Calculated properties

compound	case	method	remark	activation energy relative to the separately adsorbed reactants [eV]
hydrogenation of the surface acac ligand to Hacac* by HCOOH*, leaving HCOO*, on Mo(111)	Hacac: acetylacetone (enol), acac: acetylacetonate	RPBE//rev-vdW-DF2	-	0.93
step in which adsorbed Rh(CH2CHCHCH2) and adsorbed O react to give adsorbed Rh(CH2CHCCH2) and adsorbed OH on Rh(211)	-	RPBE//rev-vdW-DF2	-	2.02
hydrogenation of the surface acac ligand to Hacac* by HCOOH*, leaving HCOO*, on Ru(10-11)	Hacac: acetylacetone (enol), acac: acetylacetonate	RPBE//rev-vdW-DF2	the top lies below the separated reactants or products	-0.03
cyclo[CCHCH(O)CHCHCH](ads) + O(ads) → cyclo[CCCH(O)CHCHCH](ads) + OH(ads) on Ir(211)	-	r²SCAN+rVV10//rev-vdW-DF2	the same calculation in rev-vdW-DF2 missed its lab check	1.59
surface reaction NH3(ads) + I(ads) → NH2(ads) + HI(ads) on Co/Si-terminated CoSi(100)	-	rev-vdW-DF2	this method missed its lab check	1.35
reaction Rh(Me-amd)* + H* → Rh* + HMe-amd* on Al/Rh-terminated RhAl(110)	HMe-amd: N,N'-dimethylacetamidine, Me-amd: N,N'-dimethylacetamidinate	optB88-vdW//rev-vdW-DF2	the same calculation in rev-vdW-DF2 missed its lab check; the saddle is only one stage's, and another may be higher; a lower path, on which other bonds change too, may exist; DFT didn't follow the whole path	1.36
the reaction CH3C(N)NCHO* + O* → CH3C(N)NCO* + OH* on Cu(111)	-	RPBE//rev-vdW-DF2	-	1.55
conversion of IrCl2* + H* into IrCl* + HCl* on the Si-terminated IrSi(011) slab (bulk cell with b < a < c)	-	r²SCAN+rVV10//rev-vdW-DF2	the same calculation in rev-vdW-DF2 missed its lab check	1.30
elementary reaction TaF2* + H* → TaF* + HF* on ε-TaN(10-11) with N termination	-	r²SCAN+rVV10//rev-vdW-DF2	the same calculation in rev-vdW-DF2 missed its lab check; freeing the products takes more than this barrier; only an estimate, as no saddle converged; a reactant or product has no intact minimum	3.04
reaction RuHCl(CO)3* + H* → RuCl(CO)3* + H2* on Al-terminated RuAl(100)	-	r²SCAN+rVV10//rev-vdW-DF2	the same calculation in rev-vdW-DF2 missed its lab check	0.98
reaction Ti(N(CH3)2)2Cl2* + SiCl3* → Ti(N(CH3)2)2Cl* + SiCl4* on Si-terminated C54-TiSi2(111)	-	r²SCAN+rVV10//rev-vdW-DF2	the same calculation in rev-vdW-DF2 missed its lab check; further bonds break past the saddle	1.71
the reaction Ta(N(CH3)2)2* + H* → Ta(N(CH3)2)* + HN(CH3)2* on Si-terminated TaSi2(10-12)	-	rev-vdW-DF2	this method missed its lab check	1.28
Mo(NH2)Cl3* + H* → Mo(NH2)Cl2* + HCl* on the Mo/N-terminated β-Mo2N(001) surface	-	optB88-vdW//rev-vdW-DF2	the same calculation in rev-vdW-DF2 missed its lab check; the program warned about an electronic state; only an estimate, as no saddle converged	2.66
step in which adsorbed CH3NC and adsorbed O react to give adsorbed CH2NC and adsorbed OH on Co(0001)	-	rev-vdW-DF2	this method missed its lab check	1.14
NH2(a) + O(a) → NH(a) + OH(a) step at the silicon-terminated (011) plane of the MnP-type phase of RhSi (indexed with b < a < c)	-	rev-vdW-DF2	this method missed its lab check; the top lies below the separated reactants or products	0.10
the reaction Sc(CH3CH(CH2)CH3)Br2* + H* → ScBr2* + CH3CH(CH3)CH3* on Al/Sc-terminated Al3Sc(111)	-	r²SCAN+rVV10//rev-vdW-DF2	the same calculation in rev-vdW-DF2 missed its lab check; the saddle is only one stage's, and another may be higher; DFT didn't follow the whole path	0.78
the reaction Ni(tmeda)Cl2* + SiCl3* → Ni(tmeda)Cl* + SiCl4* on Ni/Si-terminated NiSi(111)	tmeda: tetramethylethylenediamine	RPBE//rev-vdW-DF2	the path may rise further; only an estimate, as no saddle converged	0.85
reaction MoO2Cl2* + Si* → MoO2Cl* + SiCl* on Si-terminated tetragonal MoSi2(112) precovered with 16.9 Si per nm²	surface cell area 1.24 nm²	RPBE//rev-vdW-DF2	the surface itself rearranges; the layer rearranges into a lower form than its reference; the layer has a lower arrangement that the search missed; the barrier may be too low, as DFT didn't follow the whole path; DFT didn't follow the whole path	0.77